Relaxed structures from a DFT study of N2H4 adsorbed on Ir(111) precovered with 2.9 CH2CHCH2 per nm²

They can include metastable forms and reference structures, such as a clean host or a free molecule. Learned potentials proposed many of the starting structures, and made any amorphous part.

A slab (C9H19Ir96N2), relaxed in rev-vdW-DF2 with the first 64 atoms held:
126
Lattice="10.9144 0 0 -5.4572 9.4522 0 0 0 27.5" pbc="T T F"
Ir 1.364 0.788 6
Ir 4.093 0.788 6
Ir 6.822 0.788 6
Ir 9.55 0.788 6
Ir 0 3.151 6
Ir 2.729 3.151 6
Ir 5.457 3.151 6
Ir 8.186 3.151 6
Ir -1.364 5.514 6
Ir 1.364 5.514 6
Ir 4.093 5.514 6
Ir 6.822 5.514 6
Ir -2.729 7.877 6
Ir 0 7.877 6
Ir 2.729 7.877 6
Ir 5.457 7.877 6
Ir 0 0 8.228
Ir 2.729 0 8.228
Ir 5.457 0 8.228
Ir 8.186 0 8.228
Ir -1.364 2.363 8.228
Ir 1.364 2.363 8.228
Ir 4.093 2.363 8.228
Ir 6.822 2.363 8.228
Ir -2.729 4.726 8.228
Ir 0 4.726 8.228
Ir 2.729 4.726 8.228
Ir 5.457 4.726 8.228
Ir -4.093 7.089 8.228
Ir -1.364 7.089 8.228
Ir 1.364 7.089 8.228
Ir 4.093 7.089 8.228
Ir 0 1.575 10.456
Ir 2.729 1.575 10.456
Ir 5.457 1.575 10.456
Ir 8.186 1.575 10.456
Ir -1.364 3.938 10.456
Ir 1.364 3.938 10.456
Ir 4.093 3.938 10.456
Ir 6.822 3.938 10.456
Ir -2.729 6.301 10.456
Ir 0 6.301 10.456
Ir 2.729 6.301 10.456
Ir 5.457 6.301 10.456
Ir -4.093 8.665 10.456
Ir -1.364 8.665 10.456
Ir 1.364 8.665 10.456
Ir 4.093 8.665 10.456
Ir 1.364 0.788 12.684
Ir 4.093 0.788 12.684
Ir 6.822 0.788 12.684
Ir 9.55 0.788 12.684
Ir 0 3.151 12.684
Ir 2.729 3.151 12.684
Ir 5.457 3.151 12.684
Ir 8.186 3.151 12.684
Ir -1.364 5.514 12.684
Ir 1.364 5.514 12.684
Ir 4.093 5.514 12.684
Ir 6.822 5.514 12.684
Ir -2.729 7.877 12.684
Ir 0 7.877 12.684
Ir 2.729 7.877 12.684
Ir 5.457 7.877 12.684
Ir 5.475 0.001 14.917
Ir -1.365 2.365 14.916
Ir 1.355 2.365 14.892
Ir 4.103 2.368 14.893
Ir 6.84 2.363 14.909
Ir -2.718 4.718 14.904
Ir 0.006 4.728 14.927
Ir 2.73 4.721 14.909
Ir 5.46 4.715 14.929
Ir -1.348 7.092 14.923
Ir 1.363 7.094 14.921
Ir 4.088 7.076 14.908
Ir 6.816 7.067 14.889
Ir -2.714 9.441 14.919
Ir 5.443 9.44 14.891
Ir 2.734 9.45 14.929
Ir 0.002 1.522 17.041
Ir 5.438 1.611 17.043
Ir -2.741 6.323 17.032
Ir 2.696 6.282 17.038
Ir 2.725 1.571 17.056
Ir -4.107 8.65 17.059
Ir 8.169 1.593 17.156
Ir -1.339 3.939 17.163
Ir 1.368 3.88 17.151
Ir 4.06 3.931 17.159
Ir 6.865 3.946 17.16
Ir -0.018 6.313 17.167
Ir 5.465 6.279 17.175
Ir 4.116 8.614 17.168
Ir -1.372 8.687 17.166
Ir 1.395 8.676 17.186
C 7.753 1.148 19.198
C 0.765 3.645 19.181
C -0.567 4.316 19.161
C 6.697 4.545 19.197
C 4.223 4.567 19.188
C 5.468 5.391 19.167
C -0.439 5.807 19.199
C 3.534 8.458 19.204
C 2.189 9.109 19.18
N -1.333 8.843 19.299
H 4.602 0.275 19.514
H 6.828 1.646 19.524
H 0.71 2.585 19.476
H 3.333 5.136 19.497
H 7.592 5.089 19.531
H 3.502 7.412 19.54
H -1.376 6.267 19.551
H 2.349 0.177 19.689
H -3.086 8.015 19.735
H -0.745 8.088 19.67
H 8.609 1.532 19.782
H 4.299 3.646 19.791
H 6.586 3.621 19.789
H -1.346 3.877 19.811
H 1.525 4.16 19.793
H 0.416 6.158 19.81
H 5.472 6.283 19.82
H 4.291 9.015 19.784
H 1.446 8.666 19.871
N -2.563 8.839 20.073

A slab (C9H19Ir96N2), relaxed in rev-vdW-DF2 with the first 64 atoms held:
126
Lattice="10.9144 0 0 -5.4572 9.4522 0 0 0 27.5" pbc="T T F"
Ir 1.364 0.788 6
Ir 4.093 0.788 6
Ir 6.822 0.788 6
Ir 9.55 0.788 6
Ir 0 3.151 6
Ir 2.729 3.151 6
Ir 5.457 3.151 6
Ir 8.186 3.151 6
Ir -1.364 5.514 6
Ir 1.364 5.514 6
Ir 4.093 5.514 6
Ir 6.822 5.514 6
Ir -2.729 7.877 6
Ir 0 7.877 6
Ir 2.729 7.877 6
Ir 5.457 7.877 6
Ir 0 0 8.228
Ir 2.729 0 8.228
Ir 5.457 0 8.228
Ir 8.186 0 8.228
Ir -1.364 2.363 8.228
Ir 1.364 2.363 8.228
Ir 4.093 2.363 8.228
Ir 6.822 2.363 8.228
Ir -2.729 4.726 8.228
Ir 0 4.726 8.228
Ir 2.729 4.726 8.228
Ir 5.457 4.726 8.228
Ir -4.093 7.089 8.228
Ir -1.364 7.089 8.228
Ir 1.364 7.089 8.228
Ir 4.093 7.089 8.228
Ir 0 1.575 10.456
Ir 2.729 1.575 10.456
Ir 5.457 1.575 10.456
Ir 8.186 1.575 10.456
Ir -1.364 3.938 10.456
Ir 1.364 3.938 10.456
Ir 4.093 3.938 10.456
Ir 6.822 3.938 10.456
Ir -2.729 6.301 10.456
Ir 0 6.301 10.456
Ir 2.729 6.301 10.456
Ir 5.457 6.301 10.456
Ir -4.093 8.665 10.456
Ir -1.364 8.665 10.456
Ir 1.364 8.665 10.456
Ir 4.093 8.665 10.456
Ir 1.364 0.788 12.684
Ir 4.093 0.788 12.684
Ir 6.822 0.788 12.684
Ir 9.55 0.788 12.684
Ir 0 3.151 12.684
Ir 2.729 3.151 12.684
Ir 5.457 3.151 12.684
Ir 8.186 3.151 12.684
Ir -1.364 5.514 12.684
Ir 1.364 5.514 12.684
Ir 4.093 5.514 12.684
Ir 6.822 5.514 12.684
Ir -2.729 7.877 12.684
Ir 0 7.877 12.684
Ir 2.729 7.877 12.684
Ir 5.457 7.877 12.684
Ir 0.002 0 14.923
Ir 8.208 0.004 14.901
Ir -1.343 2.362 14.922
Ir 1.365 2.363 14.91
Ir 4.097 2.364 14.889
Ir 6.844 2.363 14.893
Ir -2.716 4.709 14.931
Ir 0 4.7 14.933
Ir 2.74 4.724 14.926
Ir 5.47 4.71 14.927
Ir -1.365 7.084 14.9
Ir 1.374 7.072 14.89
Ir 4.093 7.081 14.915
Ir 6.813 7.094 14.889
Ir -2.736 9.445 14.909
Ir -0.004 9.442 14.913
Ir 2.766 1.564 17.03
Ir -0.012 6.316 17.04
Ir 5.47 6.28 17.043
Ir 8.203 1.524 17.055
Ir 5.48 1.562 17.052
Ir -2.74 6.333 17.057
Ir 1.382 8.665 17.056
Ir 0.048 1.579 17.157
Ir 1.415 3.934 17.173
Ir 4.121 3.891 17.151
Ir 6.818 3.944 17.166
Ir -1.33 3.958 17.215
Ir 2.693 6.324 17.152
Ir -4.107 8.65 17.193
Ir 4.086 8.622 17.163
Ir -1.348 8.662 17.16
C 0.453 1.128 19.2
C 3.569 3.8 19.201
C 2.193 4.379 19.166
C 2.22 5.872 19.187
C 4.705 8.418 19.189
C -4.875 9.09 19.178
C 8.36 3.345 19.281
C 7.023 3.9 19.291
N -1.356 8.651 19.303
H 8.443 2.252 19.394
C -1.349 4.105 19.364
H 1.361 1.643 19.547
H 1.259 6.312 19.494
H 4.766 7.361 19.487
H 3.597 2.765 19.575
H -1.441 7.671 19.601
H -2.216 9.121 19.61
H 5.285 0.737 19.678
H 6.259 3.229 19.699
H 6.947 4.92 19.69
H -1.452 5.145 19.69
H 0.585 8.767 19.691
H -0.414 1.47 19.793
H -0.471 3.6 19.77
H 1.458 3.897 19.835
H 4.293 4.42 19.756
H 3.034 6.301 19.796
H 3.941 8.934 19.799
H -4.144 8.653 19.889
N -0.261 9.233 20.063

A slab (C9H19Ir96N2), relaxed in rev-vdW-DF2 with the first 64 atoms held:
126
Lattice="10.9144 0 0 -5.4572 9.4522 0 0 0 27.5" pbc="T T F"
Ir 1.364 0.788 6
Ir 4.093 0.788 6
Ir 6.822 0.788 6
Ir 9.55 0.788 6
Ir 0 3.151 6
Ir 2.729 3.151 6
Ir 5.457 3.151 6
Ir 8.186 3.151 6
Ir -1.364 5.514 6
Ir 1.364 5.514 6
Ir 4.093 5.514 6
Ir 6.822 5.514 6
Ir -2.729 7.877 6
Ir 0 7.877 6
Ir 2.729 7.877 6
Ir 5.457 7.877 6
Ir 0 0 8.228
Ir 2.729 0 8.228
Ir 5.457 0 8.228
Ir 8.186 0 8.228
Ir -1.364 2.363 8.228
Ir 1.364 2.363 8.228
Ir 4.093 2.363 8.228
Ir 6.822 2.363 8.228
Ir -2.729 4.726 8.228
Ir 0 4.726 8.228
Ir 2.729 4.726 8.228
Ir 5.457 4.726 8.228
Ir -4.093 7.089 8.228
Ir -1.364 7.089 8.228
Ir 1.364 7.089 8.228
Ir 4.093 7.089 8.228
Ir 0 1.575 10.456
Ir 2.729 1.575 10.456
Ir 5.457 1.575 10.456
Ir 8.186 1.575 10.456
Ir -1.364 3.938 10.456
Ir 1.364 3.938 10.456
Ir 4.093 3.938 10.456
Ir 6.822 3.938 10.456
Ir -2.729 6.301 10.456
Ir 0 6.301 10.456
Ir 2.729 6.301 10.456
Ir 5.457 6.301 10.456
Ir -4.093 8.665 10.456
Ir -1.364 8.665 10.456
Ir 1.364 8.665 10.456
Ir 4.093 8.665 10.456
Ir 1.364 0.788 12.684
Ir 4.093 0.788 12.684
Ir 6.822 0.788 12.684
Ir 9.55 0.788 12.684
Ir 0 3.151 12.684
Ir 2.729 3.151 12.684
Ir 5.457 3.151 12.684
Ir 8.186 3.151 12.684
Ir -1.364 5.514 12.684
Ir 1.364 5.514 12.684
Ir 4.093 5.514 12.684
Ir 6.822 5.514 12.684
Ir -2.729 7.877 12.684
Ir 0 7.877 12.684
Ir 2.729 7.877 12.684
Ir 5.457 7.877 12.684
Ir -1.353 2.37 14.885
Ir 1.369 2.369 14.887
Ir 4.104 2.372 14.891
Ir 6.831 2.372 14.887
Ir -2.718 4.724 14.903
Ir 0.012 4.734 14.923
Ir 2.735 4.729 14.914
Ir 5.461 4.72 14.924
Ir -1.348 7.091 14.924
Ir 1.364 7.095 14.926
Ir 4.096 7.083 14.925
Ir 6.812 7.069 14.891
Ir -2.714 9.443 14.917
Ir 2.734 9.437 14.93
Ir 5.441 9.435 14.901
Ir 0.013 9.451 14.926
Ir 0.009 1.548 17.027
Ir 8.194 1.613 17.049
Ir -2.743 6.323 17.034
Ir 2.708 6.28 17.042
Ir 2.736 1.574 17.051
Ir 5.469 1.61 17.052
Ir -4.096 8.649 17.051
Ir -1.334 3.923 17.17
Ir 1.38 3.886 17.155
Ir 4.071 3.928 17.156
Ir 6.879 3.929 17.171
Ir -0.021 6.305 17.16
Ir 5.479 6.269 17.188
Ir -1.378 8.688 17.163
Ir 1.376 8.696 17.177
Ir 4.108 8.664 17.302
C 0.78 3.657 19.184
C -0.564 4.306 19.161
C 4.241 4.515 19.194
C 6.711 4.51 19.208
C 5.478 5.354 19.179
C -0.453 5.798 19.191
C 3.223 8.242 19.3
C 1.83 8.736 19.263
N -1.375 8.855 19.293
C 4.377 9.07 19.415
H 4.593 0.269 19.508
H 0.744 2.598 19.484
H 3.344 5.059 19.52
H 7.604 5.054 19.546
H -1.396 6.253 19.535
H 3.345 7.181 19.543
H 2.332 0.259 19.638
H 7.191 0.315 19.637
H 9.703 0.677 19.652
H -3.157 8.093 19.698
H -0.828 8.082 19.689
H 4.337 3.584 19.78
H 6.601 3.576 19.785
H -1.335 3.86 19.816
H 1.527 4.187 19.8
H 0.394 6.15 19.811
H 1.161 8.055 19.81
H 5.297 8.627 19.805
H 5.478 6.229 19.857
N -2.619 8.905 20.043

A slab (C9H19Ir96N2), relaxed in rev-vdW-DF2 with the first 64 atoms held:
126
Lattice="10.9144 0 0 -5.4572 9.4522 0 0 0 27.5" pbc="T T F"
Ir 1.364 0.788 6
Ir 4.093 0.788 6
Ir 6.822 0.788 6
Ir 9.55 0.788 6
Ir 0 3.151 6
Ir 2.729 3.151 6
Ir 5.457 3.151 6
Ir 8.186 3.151 6
Ir -1.364 5.514 6
Ir 1.364 5.514 6
Ir 4.093 5.514 6
Ir 6.822 5.514 6
Ir -2.729 7.877 6
Ir 0 7.877 6
Ir 2.729 7.877 6
Ir 5.457 7.877 6
Ir 0 0 8.228
Ir 2.729 0 8.228
Ir 5.457 0 8.228
Ir 8.186 0 8.228
Ir -1.364 2.363 8.228
Ir 1.364 2.363 8.228
Ir 4.093 2.363 8.228
Ir 6.822 2.363 8.228
Ir -2.729 4.726 8.228
Ir 0 4.726 8.228
Ir 2.729 4.726 8.228
Ir 5.457 4.726 8.228
Ir -4.093 7.089 8.228
Ir -1.364 7.089 8.228
Ir 1.364 7.089 8.228
Ir 4.093 7.089 8.228
Ir 0 1.575 10.456
Ir 2.729 1.575 10.456
Ir 5.457 1.575 10.456
Ir 8.186 1.575 10.456
Ir -1.364 3.938 10.456
Ir 1.364 3.938 10.456
Ir 4.093 3.938 10.456
Ir 6.822 3.938 10.456
Ir -2.729 6.301 10.456
Ir 0 6.301 10.456
Ir 2.729 6.301 10.456
Ir 5.457 6.301 10.456
Ir -4.093 8.665 10.456
Ir -1.364 8.665 10.456
Ir 1.364 8.665 10.456
Ir 4.093 8.665 10.456
Ir 1.364 0.788 12.684
Ir 4.093 0.788 12.684
Ir 6.822 0.788 12.684
Ir 9.55 0.788 12.684
Ir 0 3.151 12.684
Ir 2.729 3.151 12.684
Ir 5.457 3.151 12.684
Ir 8.186 3.151 12.684
Ir -1.364 5.514 12.684
Ir 1.364 5.514 12.684
Ir 4.093 5.514 12.684
Ir 6.822 5.514 12.684
Ir -2.729 7.877 12.684
Ir 0 7.877 12.684
Ir 2.729 7.877 12.684
Ir 5.457 7.877 12.684
Ir 1.367 2.363 14.903
Ir 4.118 2.359 14.887
Ir 6.838 2.362 14.922
Ir 9.548 2.363 14.91
Ir -2.719 4.711 14.912
Ir 0.001 4.718 14.916
Ir 2.726 4.725 14.913
Ir 5.461 4.727 14.911
Ir -1.348 7.08 14.939
Ir 1.362 7.071 14.923
Ir 4.081 7.077 14.925
Ir 6.816 7.07 14.885
Ir -2.707 9.437 14.904
Ir 2.729 9.447 14.918
Ir 5.446 9.439 14.889
Ir 0.021 9.451 14.921
Ir 0.016 1.531 17.036
Ir 4.084 3.896 17.032
Ir -4.074 8.66 17.033
Ir 2.753 1.558 17.059
Ir -2.772 6.305 17.053
Ir 1.385 8.62 17.055
Ir 8.206 1.534 17.154
Ir 5.48 1.597 17.194
Ir -1.346 3.919 17.151
Ir 1.38 3.867 17.152
Ir 6.806 3.969 17.152
Ir 2.72 6.248 17.151
Ir -0.03 6.29 17.169
Ir 5.45 6.314 17.179
Ir -1.359 8.668 17.169
Ir 4.119 8.67 17.159
C 7.605 1.369 19.189
C 6.286 2.068 19.177
C 0.762 3.628 19.179
C 6.439 3.556 19.2
C -0.581 4.279 19.151
C -0.483 5.769 19.194
C 3.348 6.071 19.182
C 4.678 6.748 19.172
C 4.542 8.235 19.2
N -1.324 8.776 19.299
H 4.613 0.203 19.531
H 7.526 0.313 19.492
H 0.719 2.568 19.474
H 3.399 5.017 19.494
H -1.439 6.205 19.525
H 5.446 8.759 19.541
H 5.541 4.077 19.558
H 2.36 0.101 19.706
H -3.068 7.932 19.733
H -0.735 8.013 19.654
H 8.384 1.869 19.793
H -1.355 3.826 19.797
H 7.322 3.903 19.764
H 1.51 4.154 19.795
H 0.354 6.137 19.82
H 5.455 6.312 19.827
H 2.582 6.599 19.778
H 3.673 8.588 19.779
H 5.536 1.696 19.908
N -2.551 8.758 20.075

A slab (C9H19Ir96N2), relaxed in rev-vdW-DF2 with the first 64 atoms held:
126
Lattice="10.9144 0 0 -5.4572 9.4522 0 0 0 27.5" pbc="T T F"
Ir 1.364 0.788 6
Ir 4.093 0.788 6
Ir 6.822 0.788 6
Ir 9.55 0.788 6
Ir 0 3.151 6
Ir 2.729 3.151 6
Ir 5.457 3.151 6
Ir 8.186 3.151 6
Ir -1.364 5.514 6
Ir 1.364 5.514 6
Ir 4.093 5.514 6
Ir 6.822 5.514 6
Ir -2.729 7.877 6
Ir 0 7.877 6
Ir 2.729 7.877 6
Ir 5.457 7.877 6
Ir 0 0 8.228
Ir 2.729 0 8.228
Ir 5.457 0 8.228
Ir 8.186 0 8.228
Ir -1.364 2.363 8.228
Ir 1.364 2.363 8.228
Ir 4.093 2.363 8.228
Ir 6.822 2.363 8.228
Ir -2.729 4.726 8.228
Ir 0 4.726 8.228
Ir 2.729 4.726 8.228
Ir 5.457 4.726 8.228
Ir -4.093 7.089 8.228
Ir -1.364 7.089 8.228
Ir 1.364 7.089 8.228
Ir 4.093 7.089 8.228
Ir 0 1.575 10.456
Ir 2.729 1.575 10.456
Ir 5.457 1.575 10.456
Ir 8.186 1.575 10.456
Ir -1.364 3.938 10.456
Ir 1.364 3.938 10.456
Ir 4.093 3.938 10.456
Ir 6.822 3.938 10.456
Ir -2.729 6.301 10.456
Ir 0 6.301 10.456
Ir 2.729 6.301 10.456
Ir 5.457 6.301 10.456
Ir -4.093 8.665 10.456
Ir -1.364 8.665 10.456
Ir 1.364 8.665 10.456
Ir 4.093 8.665 10.456
Ir 1.364 0.788 12.684
Ir 4.093 0.788 12.684
Ir 6.822 0.788 12.684
Ir 9.55 0.788 12.684
Ir 0 3.151 12.684
Ir 2.729 3.151 12.684
Ir 5.457 3.151 12.684
Ir 8.186 3.151 12.684
Ir -1.364 5.514 12.684
Ir 1.364 5.514 12.684
Ir 4.093 5.514 12.684
Ir 6.822 5.514 12.684
Ir -2.729 7.877 12.684
Ir 0 7.877 12.684
Ir 2.729 7.877 12.684
Ir 5.457 7.877 12.684
Ir 5.459 0.006 14.895
Ir -1.364 2.366 14.912
Ir 1.359 2.365 14.896
Ir 4.106 2.377 14.893
Ir 6.845 2.368 14.92
Ir -2.715 4.717 14.903
Ir 0.005 4.723 14.92
Ir 2.739 4.723 14.909
Ir 5.462 4.719 14.93
Ir -1.356 7.086 14.92
Ir 1.365 7.079 14.899
Ir 4.1 7.092 14.942
Ir 6.813 7.069 14.892
Ir -2.719 9.444 14.912
Ir 5.446 9.44 14.891
Ir 2.742 9.451 14.929
Ir 0.037 1.542 17.028
Ir 5.45 1.589 17.049
Ir -2.744 6.318 17.035
Ir 2.683 6.306 17.048
Ir 2.738 1.575 17.054
Ir 6.872 3.934 17.147
Ir -4.099 8.645 17.059
Ir 1.336 8.653 17.052
Ir 8.162 1.564 17.157
Ir -1.329 3.941 17.163
Ir 1.379 3.893 17.152
Ir 4.063 3.936 17.153
Ir -0.015 6.321 17.171
Ir 5.487 6.267 17.19
Ir -1.375 8.688 17.163
Ir 4.092 8.628 17.278
C 0.812 3.721 19.191
C -0.549 4.338 19.159
C 6.684 4.412 19.203
C 4.214 4.58 19.184
C 5.505 5.324 19.176
C -0.468 5.831 19.194
C 9.454 0.393 19.296
C 8.299 1.29 19.263
N -1.328 8.85 19.297
C 3.931 8.429 19.419
H 4.583 0.299 19.495
H -0.483 0.864 19.464
H 0.816 2.675 19.528
H 3.359 5.21 19.471
H -1.427 6.267 19.518
H 7.375 0.828 19.635
H 7.597 4.887 19.587
H 2.344 0.152 19.682
H 8.48 2.262 19.734
H 6.495 3.465 19.736
H -3.062 7.989 19.731
H 2.974 7.982 19.707
H -0.718 8.115 19.673
H 4.218 3.657 19.791
H -1.302 3.887 19.831
H 1.548 4.294 19.779
H 0.36 6.209 19.825
H 4.808 7.922 19.825
H 5.569 6.191 19.856
N -2.558 8.824 20.073

A slab (C9H15Ir96), relaxed in rev-vdW-DF2 with the first 64 atoms held:
120
Lattice="10.9144 0 0 -5.4572 9.4522 0 0 0 27.5" pbc="T T F"
Ir 1.364 0.788 6
Ir 4.093 0.788 6
Ir 6.822 0.788 6
Ir 9.55 0.788 6
Ir 0 3.151 6
Ir 2.729 3.151 6
Ir 5.457 3.151 6
Ir 8.186 3.151 6
Ir -1.364 5.514 6
Ir 1.364 5.514 6
Ir 4.093 5.514 6
Ir 6.822 5.514 6
Ir -2.729 7.877 6
Ir 0 7.877 6
Ir 2.729 7.877 6
Ir 5.457 7.877 6
Ir 0 0 8.228
Ir 2.729 0 8.228
Ir 5.457 0 8.228
Ir 8.186 0 8.228
Ir -1.364 2.363 8.228
Ir 1.364 2.363 8.228
Ir 4.093 2.363 8.228
Ir 6.822 2.363 8.228
Ir -2.729 4.726 8.228
Ir 0 4.726 8.228
Ir 2.729 4.726 8.228
Ir 5.457 4.726 8.228
Ir -4.093 7.089 8.228
Ir -1.364 7.089 8.228
Ir 1.364 7.089 8.228
Ir 4.093 7.089 8.228
Ir 0 1.575 10.456
Ir 2.729 1.575 10.456
Ir 5.457 1.575 10.456
Ir 8.186 1.575 10.456
Ir -1.364 3.938 10.456
Ir 1.364 3.938 10.456
Ir 4.093 3.938 10.456
Ir 6.822 3.938 10.456
Ir -2.729 6.301 10.456
Ir 0 6.301 10.456
Ir 2.729 6.301 10.456
Ir 5.457 6.301 10.456
Ir -4.093 8.665 10.456
Ir -1.364 8.665 10.456
Ir 1.364 8.665 10.456
Ir 4.093 8.665 10.456
Ir 1.364 0.788 12.684
Ir 4.093 0.788 12.684
Ir 6.822 0.788 12.684
Ir 9.55 0.788 12.684
Ir 0 3.151 12.684
Ir 2.729 3.151 12.684
Ir 5.457 3.151 12.684
Ir 8.186 3.151 12.684
Ir -1.364 5.514 12.684
Ir 1.364 5.514 12.684
Ir 4.093 5.514 12.684
Ir 6.822 5.514 12.684
Ir -2.729 7.877 12.684
Ir 0 7.877 12.684
Ir 2.729 7.877 12.684
Ir 5.457 7.877 12.684
Ir 5.476 0.003 14.905
Ir -1.351 2.369 14.889
Ir 1.37 2.371 14.894
Ir 4.101 2.377 14.897
Ir 6.83 2.373 14.895
Ir -2.72 4.721 14.905
Ir 0.015 4.732 14.927
Ir 2.735 4.729 14.917
Ir 5.462 4.72 14.926
Ir -1.35 7.077 14.897
Ir 1.371 7.092 14.921
Ir 4.097 7.082 14.922
Ir 6.808 7.069 14.895
Ir -2.726 9.447 14.906
Ir 2.735 9.438 14.932
Ir 5.439 9.433 14.911
Ir 0.012 1.549 17.035
Ir -2.729 6.333 17.036
Ir 2.712 6.28 17.042
Ir 2.746 1.547 17.064
Ir 5.463 1.587 17.057
Ir 8.201 1.617 17.052
Ir -4.071 8.654 17.067
Ir -1.363 8.681 17.068
Ir -1.332 3.937 17.176
Ir 1.383 3.884 17.157
Ir 4.073 3.927 17.156
Ir 6.882 3.932 17.165
Ir -0.025 6.33 17.154
Ir 5.477 6.269 17.186
Ir 1.353 8.702 17.175
Ir 4.109 8.664 17.285
C 0.769 3.677 19.188
C -0.554 4.366 19.167
C 4.255 4.495 19.199
C 6.726 4.521 19.204
C 5.482 5.344 19.178
C -0.409 5.853 19.198
C 3.148 8.235 19.3
C 1.782 8.788 19.262
C 4.338 9.008 19.415
H 0.711 2.62 19.49
H 3.356 5.026 19.54
H 7.611 5.081 19.533
H 3.226 7.162 19.514
H 7.185 0.38 19.599
H -1.3 6.385 19.559
H 9.704 0.617 19.663
H 4.365 3.554 19.762
H 6.634 3.583 19.779
H -1.343 3.933 19.808
H 1.536 4.19 19.792
H 0.479 6.186 19.763
H 5.479 6.231 19.839
H 1.04 8.17 19.782
H 5.247 8.531 19.791
